Simulation summary

With HSE06@PBE, we obtain for CdZnSSe(11-20) surface (#156) (6.0-Å-thick slab) an E_vac − E_CBM of 3.6 eV.

With DFT (PBE), we obtain for W3GeSi5 (#42) a lattice parameter a of 4.598 Å, a b-axis length of 13.79 Å, a lattice constant c of 7.941 Å, a ρ_calc of 10.08 g/cc, an average nearest-neighbour interatomic distance of 2.613 Å and a smallest interatomic separation of 2.597 Å.

With PET-OMat-S+D3(BJ) (machine-learned potential), we obtain for a neutral missing phosphorus atom (site 1 of 2) in ordered AlP0.75Sb0.25 (#38) (supercell size: 32 atoms, reference: pure elements) an energy of formation of 3.1 eV.

Calculations on a neutral arsenic-on-indium antisite defect in BiInAsSb (#160) (supercell size: 28 atoms, reference: pure elements) with r2SCAN meta-GGA (remark: doubtful) yield an energy of formation of -0.4 eV.

With r²SCAN+D4, we obtain for the (11-20) surface of InGaSb2 (P3m1) (6.8 Å film) an E_vac − E_CBM of 4.4 eV.

With DFT (PBE), we obtain for CuAu-I-type GaSb0.5As0.5 (remark: doubtful: it includes the strain energy of another functional's geometry) an alloy formation enthalpy from the F-43m parent compounds GaAs and GaSb of 27.65 meV per atom.

Calculations on a neutral missing tellurium atom (site 3 of 3) in WMoSTe3 (#156) (supercell size: 24 atoms, reference: pure elements) with r²SCAN+rVV10 yield an energy of formation of 2.9 eV.

With DFT-LDA, we obtain for PbGe2C(11-20) surface (#187) (9.8-Å-thick slab) an average DOS within approximately ±0.2 eV of the Fermi level of 0.259 states/eV per atom.

With PET-OMat-S+D3(BJ) (machine-learned potential), we obtain for a neutral W vacancy (next to 3 S and 3 Se) in W2S3Se (P3m1) (24-atom cell, from the pure elements) an energy of formation of 5.1 eV.

With DFT (PBEsol), we obtain for a neutral indium-on-aluminum antisite defect in ordered Al0.5In0.5N (#166) (supercell size: 28 atoms, reference: pure elements) an energy of formation of 3.2 eV.

With DFT (PBE), we obtain for Ta2MoCo(110) surface (#225) (8.9-Å-thick slab) an average DOS within approximately ±0.2 eV of the Fermi level of 0.856 states/eV per atom, a spin polarisation of the electronic states near the Fermi level of 7.88 % and a largest local magnetic moment (spin contribution) of 0.991 μB.

Calculations on a phosphorus-for-silicon substitution (next to 4 Si) in GeSi2 (#156) (substitution level 1/16) with DFT (PBEsol) (remark: doubtful: the moment doesn't fit the electron count, so bands are partly filled on this k-mesh) yield a net magnetic moment of the simulation cell (spin only) of 0.556 μB and a largest local magnetic moment (spin contribution) of 0.035 μB.